Calculated properties

Crystal & Symmetry & Theory & E$_{form}$ [eV atom⁻¹] \\
\hline
cubic TiSc$_3$N$_4$ & Pm$\bar{3}$m & PET-OMAD-S (machine-learned potential) & -2.05 \\
SbAsNb2O8 & P1 & PBEsol & -2.14 \\